Q: What does r2SCAN+rVV10 give for Pca21 ZrO2(110) on F-43m InAs(110)?
A: The work of separation per unit area is 0.727 J m⁻², the minimum atom–atom distance between film and substrate is 2.09 Å and the interface dipole Δ is -1.45 eV.

Task: estimate the r2SCAN+rVV10 with HSE06 band edges result for an A15 W (110) contact on Bi12GeO20 (110) (remark: this method failed a lab check: a barrier's change between two metals on one substrate).
Answer: electron Schottky barrier 0.927 eV and hole Schottky barrier 2.44 eV

Q: What does r2SCAN+rVV10 with HSE06 band edges give for MgGeP2 (101)/CuInSe2 (110)?
A: The valence band offset E_v(MgGeP2) − E_v(CuInSe2) is -0.336 eV and the conduction band offset E_c(MgGeP2) − E_c(CuInSe2) is 1.01 eV.

Q: What does r2SCAN+rVV10 with HSE06 band edges give for R-3m RbSmO2(10-14) on P4mm BaTiO3(110) (remark: 4f levels left out)?
A: The valence band offset E_v(RbSmO2) − E_v(BaTiO3) is 0.836 eV and the conduction band offset E_c(RbSmO2) − E_c(BaTiO3) is 2.44 eV.

Q: What does r2SCAN meta-GGA give for NbZrGe (space group I4/mmm, #139)?
A: The in-plane strain ε at the optimal symmetry-retaining epitaxial match with diamond(001) is 7.9 %, the minimum coincidence cell area on a diamond(001) substrate for lattice mismatch up to 2% is 120 Å², the misfit strain for the best simple symmetry-preserving match to diamond(001) is 7.9 % and the misfit strain for the best simple match to diamond(001) is 7.9 %.

Q: What does r2SCAN+rVV10 give for a CF/TiNBr heterobilayer?
A: The interface binding energy is 12.0 meV Å⁻², the interface spacing is 3.01 Å and the interface dipole Δ is -0.0445 eV.

Q: What does r2SCAN+rVV10 with HSE06 band edges give for MgBe2N2 (10-11)/CsPbCl3 (100)?
A: The valence band offset E_v(MgBe2N2) − E_v(CsPbCl3) is 0.516 eV and the conduction band offset E_c(MgBe2N2) − E_c(CsPbCl3) is 4.39 eV.

Q: What does r2SCAN+rVV10 with HSE06 band edges give for a TiN (001) coating on Ta2O5 (100)?
A: The electron Schottky barrier is 0.433 eV.

Q: What does r2SCAN+rVV10 with HSE06 band edges give for a GeSe/WS2 heterobilayer (remark: this method failed a lab check: barrier for holes)?
A: The valence band offset E_v(WS2) − E_v(GeSe) is -0.826 eV.

Q: What does r2SCAN+rVV10 give for the SiC (110) (F-43m)/CrSi2 (10-10) interface?
A: The minimum atom–atom distance between film and substrate is 1.93 Å.

Task: estimate the r2SCAN+rVV10 result for the Cu2CdGeTe4 (001)/MnO (100) interface.
Answer: work of separation per unit area 0.691 J m⁻², minimum atom–atom distance between film and substrate 2.04 Å and interface dipole Δ 0.781 eV

Task: estimate the r2SCAN+rVV10 result for the Al (110)/Zr5Si3 (10-10) interface.
Answer: work of separation per unit area 3.20 J m⁻², minimum atom–atom distance between film and substrate 2.53 Å and work function difference (Al minus Zr5Si3) 0.567 eV

Task: estimate the HSE06 + SOC result for In0.6875Al0.0625Ga0.25P0.625Sb0.375/In0.625Al0.125Ga0.25As on a (001) InAs0.6875P0.3125 substrate.
Answer: conduction band offset E_c(In0.625Al0.125Ga0.25As) − E_c(In0.6875Al0.0625Ga0.25P0.625Sb0.375) -0.343 eV, valence band offset E_v(In0.6875Al0.0625Ga0.25P0.625Sb0.375) − E_v(In0.625Al0.125Ga0.25As) 0.185 eV, calculated bandgap of In0.6875Al0.0625Ga0.25P0.625Sb0.375 0.697 eV and calculated bandgap of In0.625Al0.125Ga0.25As 0.539 eV

Task: estimate the r2SCAN+rVV10 with HSE06 band edges result for P4/mmm BaNb4O6(001) on F-43m ZnSe(100), fit 2 (remark: this method failed a lab check: a barrier's change between two metals on one substrate).
Answer: electron Schottky barrier -0.0419 eV and hole Schottky barrier 2.38 eV

Task: estimate the r2SCAN+rVV10 result for the Sn (100)/ThRh3 (110) interface, fit 2.
Answer: work of separation per unit area 3.56 J m⁻², minimum atom–atom distance between film and substrate 2.60 Å and work function difference (Sn minus ThRh3) -0.219 eV

Q: What does r2SCAN+rVV10 give for Fd-3m Ge(110) on Pm-3m BaZrO3(100), fit 4?
A: The work of separation per unit area is 0.630 J m⁻², the minimum atom–atom distance between film and substrate is 1.84 Å and the interface dipole Δ is 1.15 eV.

Q: What does r2SCAN+rVV10 give for the CuAlSe2 (101)/hexagonal CdSe (11-20) interface?
A: The work of separation per unit area is 0.489 J m⁻², the minimum atom–atom distance between film and substrate is 2.46 Å and the interface dipole Δ is 0.401 eV.

Q: What does r2SCAN+rVV10 give for the LaH2 (111)/SrF2 (111) interface?
A: The minimum atom–atom distance between film and substrate is 2.52 Å and the interface dipole Δ is 0.742 eV.

Task: estimate the r2SCAN+rVV10 result for Pm-3m HoMg(110) on P3221 SiO2(10-10).
Answer: minimum atom–atom distance between film and substrate 2.04 Å

Task: estimate the r2SCAN+rVV10 result for the BaAl2Te4 (100)/Y2SiO5 (20-1) interface.
Answer: work of separation per unit area 0.558 J m⁻², minimum atom–atom distance between film and substrate 2.55 Å and interface dipole Δ 0.651 eV

Task: estimate the r2SCAN+rVV10 result for the TlCl (100)/GeS (001) interface.
Answer: work of separation per unit area 0.227 J m⁻², minimum atom–atom distance between film and substrate 3.29 Å and interface dipole Δ -0.375 eV

Task: estimate the r2SCAN+rVV10 result for Pm-3m Ni3Si(100) on P21/c Ag2SiS3(001).
Answer: minimum atom–atom distance between film and substrate 2.12 Å and interface dipole Δ 0.323 eV

Q: What does r2SCAN+rVV10 with HSE06 band edges give for MgMoN2 (10-10)/CuRhO2 (11-20)?
A: The valence band offset E_v(MgMoN2) − E_v(CuRhO2) is 0.981 eV and the conduction band offset E_c(MgMoN2) − E_c(CuRhO2) is -0.0311 eV.

Task: estimate the r2SCAN+rVV10 with HSE06 band edges result for WS2 (0001)/CaF2 (111).
Answer: valence band offset E_v(WS2) − E_v(CaF2) 4.08 eV and conduction band offset E_c(WS2) − E_c(CaF2) -3.91 eV

Q: What does r2SCAN+rVV10 with HSE06 band edges give for cubic C (100)/TeO3 (01-12)?
A: The valence band offset E_v(C) − E_v(TeO3) is 0.535 eV and the conduction band offset E_c(C) − E_c(TeO3) is 2.69 eV.

Q: What does r2SCAN+rVV10 give for a Sn (100) coating on LaAlO3 (10−14)?
A: The equilibrium interface separation d_eq is 2.16 Å.

Task: estimate the r2SCAN+rVV10 result for Sb(0001) on La2SiO5(−101) (X1 oxyorthosilicate structure) (remark: this method failed a lab check: a work of adhesion's change between two substrates).
Answer: interface separation energy 0.350 J m⁻², W_ad (capped at 2γ_metal) 0.351 J m⁻² and Young contact angle θ_Y 80.4 degrees

Task: estimate the r2SCAN+rVV10 with HSE06 band edges result for hexagonal CdS (10-10)/RbTmS2 (10-14), fit 4 (remark: 4f levels left out).
Answer: valence band offset E_v(CdS) − E_v(RbTmS2) -0.342 eV and conduction band offset E_c(CdS) − E_c(RbTmS2) -1.33 eV

Q: What does r2SCAN meta-GGA give for ZnCd2MgTe4 (space group I-4, #82)?
A: The magnetic moment is 0.00 μB/atom.

Task: estimate the r2SCAN+rVV10 with HSE06 band edges result for SrHBr (001)/WSe2 (0001).
Answer: valence band offset E_v(SrHBr) − E_v(WSe2) -1.99 eV and conduction band offset E_c(SrHBr) − E_c(WSe2) 1.37 eV

Q: What does r2SCAN+rVV10 give for the PdTe (10-10)/BAs (110) interface?
A: The minimum atom–atom distance between film and substrate is 2.24 Å and the interface dipole Δ is -0.172 eV.

Task: estimate the r2SCAN+rVV10 with HSE06 band edges result for an AlOCl/BiITe heterobilayer.
Answer: conduction band offset E_c(AlOCl) − E_c(BiITe) 3.21 eV